At the rev-vdW-DF2 on r2SCAN+rVV10 geometries level, one NH3 molecule in a-SiBCN containing 8 at.% H (Si₂₈B₂₄N₅₄C₈H₁₀ cell) (min.-energy site, 1 cell, d(center–nearest atom) = 2.45 Å in pristine glass, min. contact d(H···N) = 1.75 Å) (remark: not checked against measurements; the glass is a bond-switching model; for the intact gas, which may also react with the glass) shows an energy of solution from the gas phase (negative if energetically favourable) of -1.70 eV.
At the ωB97M-V//ωB97X-D3(BJ) level, the gas-phase dissociation ZrMe(OMe)⁻ → Zr(OMe)⁻ + CH3 (remark: not checked against measurements) shows a dissociation energy at 0 K of 3.11 eV.
According to rev-vdW-DF2//r2SCAN+rVV10, the reaction C4H4N* + H2 → pyrrole + H* at a full inhibitor layer of pyrrole (bound by pyrrole + OH* → C4H4N* + H2O; 2.7 per nm²) on amorphous Al₂O₃ film surface with an areal OH density of 7.2/nm² (lateral cell area: 1.11 nm²) (remark: r2SCAN+rVV10 missed its lab check on layers' densities and losses; one patch of a glass that a learned potential made; the slab has a lower form) has a reaction energy from the separated reactants to the adsorbed products of 0.86 eV, an E(separated products) − E(separated reactants) of 1.50 eV and an energy cost of desorbing the volatile by-product of 0.64 eV.
At the r2SCAN level, nitrogen substituting for oxygen in amorphous InGaZnO₄ with a low density of 5.24 g/cm³ (charge +1, as N bonded to an O, with O bonded to Ga at 1.83 Å, Zn at 2.30 Å, and N bonded to Ga at 1.87 Å, Zn at 2.00 Å, Zn at 2.03 Å) (remark: a learned potential made the glass; the holes would rather be in the valence band) shows an O-N bond length of 1.534 angstrom, a highest harmonic frequency from a partial Hessian of the defect atoms only of 784 cm^-1, an AIM charge q(O) of that atom of -0.90 e and an AIM charge q(N) of that atom of -0.92 e.
According to r2SCAN+rVV10, w-AlN:Y with Y at 8.33% of cation sites ((0001) epitaxial film, +1% biaxial strain, alloy modeled by one Al₄₄Y₄N₄₈ SQS) has a cell volume normalised by the number of cation sites of 22.07 Å^3, an axial ratio of 1.559, an internal parameter u averaged over the cell of 0.3879 and an average in-plane stress (positive = tensile, negative = compressive) of 4.0 GPa.
According to r2SCAN+rVV10, a C atom (in CH3O3S; bonded to 3 H and S) of reacted MeSO3H (split into CH3O3S (on Si) and H (on O)) on dehydrated amorphous SiO₂ with strained, exposed Si sites and 1.4 free OH/nm² (coverage 0.69 × 10¹⁴ cm⁻²) (remark: one small patch, and a learned potential made the glass; the surface is metastable, as it has a lower form; other products may be lower) has a bonded C–H distance of 1.09 angstrom, a bonded C–S distance of 1.76 angstrom and a z − z(top heavy atom of the adsorbate-free surface) of 2.4 angstrom.
At the RPBE//rev-vdW-DF2 level, Mo(HCl)(NH) adsorbed on Mo/N-terminated β-Mo2N(001) (remark: the same calculation in rev-vdW-DF2 missed its lab check; some starts fell apart, so it may be short-lived) shows an energy of formation from Mo(s), HCl(g), NH₃(g) and H₂(g) of 1.45 eV.
At the r2SCAN+rVV10 level, the band of the symmetric Si-Cl stretch of Cl bonded to Si (mixed with the Si-Si stretch of Si bonded to three Cl and Si; one mode per cell) at the reacting site after the step SiHCl3(g) → SiCl3* + H* (at two bonded surface atoms (bare Si and bare Si)) on Si(110) surface with all other sites capped by H (lateral cell size 1.3 nm²) (remark: the product may have lower forms) shows a d_avg of the bonds involved in the stretching mode of 2.053 angstrom, an interatomic force constant along the bond axis, from the Cartesian Hessian of 14.2 eV/Å² and a relative contribution of the named vibration to the band of 52 %.
At the r2SCAN level, an O atom (neighbours Ga at 1.86 Å (which has 3 O), Ga at 1.88 Å (4 O), Zn at 1.95 Å (4 O); 3.01 Å from the defect) at an O vacancy (charge +1; the missing O was bonded to 1 Ga and 2 Zn; nearest metals Ga at 1.6 Å, Zn at 1.8 Å, Zn at 2.3 Å, Ga at 3.1 Å and Ga at 3.5 Å) in amorphous gallium zinc oxide with an atomic Ga:Zn ratio of 1:1 (remark: not checked against measurements; a learned potential made the glass; this form is never the stable one in HSE06) shows a Fermi contact coupling A_iso of ¹⁷O of -36.2 MHz, a ¹⁷O hyperfine coupling A_xx (smallest-magnitude principal value) of -18.4 MHz, a ¹⁷O hyperfine principal value (intermediate in magnitude) of -18.6 MHz and a ¹⁷O HFC tensor principal value of greatest magnitude of -71.7 MHz.
According to r2SCAN, the V_C–H complex in AlTi₂C [P6₃/mmc, No. 194] (hydrogen with 6 Ti in its first coordination shell) has a lowest of the three local vibrational mode energies of H (host atoms fixed) of 84 meV, a H LVM energy (middle of 3 modes, fixed host) of 108 meV and a highest vibrational mode energy ħω of H (host atoms fixed) of 108 meV.
According to HSE06, a Co-on-Si substitution in 4H-carborundum (at the h site of Si, total magnetic moment 4 μ_B for q = -1 and 3 μ_B for q = -2) (remark: the spin is unsure; such barriers missed their lab check, and real ones can be far lower) has a classical activation energy for electron capture at charge -1, from the CC diagram of 1.08 eV, a nonradiative electron capture barrier in the Marcus approximation, charge state -1 before capture of 1.00 eV and a Marcus hole-capture barrier, q = -2 of 2.43 eV.
At the PBEsol ΔSCF on r2SCAN+rVV10 geometries level, an O atom (in C8H11O2Si; bonded to C and Si, and to Hf of the surface; one of 2 alike) of the adsorbed product of the step O-H* + SiPh(OMe)3 → O-SiPh(OMe)2* + MeOH on hydroxylated monoclinic HfO₂ (1̄11) facet with 2.3 terminal OH and 2.3 μ-OH groups per nm² (coverage 0.76 × 10¹⁴ cm⁻²) (remark: not checked against measurements; the product may have lower forms) shows a core-level O 1s binding-energy shift (relative to O bonded to C and Si in gaseous SiPh(OMe)3) of -0.74 eV.
At the DD-RSH-CAM level, La on B's site in BN [F-43m] shows a r_min(La–N), charge state q = +2 of 1.88 angstrom, a La off-site displacement, q = +2 of 0.34 angstrom, a r_min(La–N), charge state q = +1 of 1.96 angstrom, a La off-site displacement, q = +1 of 0.20 angstrom, a r_min(La–N), charge state q = 0 of 2.03 angstrom and a La off-site displacement, q = 0 of 0.02 angstrom.
According to scalar-relativistic r2SCAN, an isolated pair of neutral H and Cs atoms (lowest electronic state found, spin-unrestricted) has a number of spin-up minus spin-down electrons with the atoms 0.2 Å apart of 2, a number of spin-up minus spin-down electrons with the atoms 0.3 Å apart of 2, a number of spin-up minus spin-down electrons with the atoms 0.35 Å apart of 2, a number of spin-up minus spin-down electrons with the atoms 0.4 Å apart of 2, a number of spin-up minus spin-down electrons with the atoms 0.6 Å apart of 0.00 and a number of spin-up minus spin-down electrons with the atoms 0.7 Å apart of 0.00.
At the transition-state theory on optB88-vdW//r2SCAN+rVV10 level, the reaction [C5H7O2]* + Ru(chd)(CO)3 → [C5H7O2]Ru(chd)(CO)2* + CO (Ru(chd)(CO)3 = tricarbonyl(1,3-cyclohexadiene)ruthenium) at a full inhibitor layer of acetylacetone (enol) (bound by Hacac → C5H7O2* + ½ H2; 2.5 per nm²) on bare Ru(0001) surface (10 Pa gas pressure, 1.57 nm² cell) (remark: not checked against measurements; an unconfirmed saddle; with estimated vibrations) shows a log10 of the rate constant from the adsorbed state in s⁻¹ at 250 °C of -6.2.
According to r2SCAN, a-HfO₂ sandwiched between two Ti₃AlC(001) electrodes (remark: one small model of the interface) has a ΔN_Bader/A of the electrode (positive for electrons gained) of -3.30 per nm².